SrAlH$_4$Cl (Pmmn) by DFT (PBE) => volume per atom 14.8 A^3/atom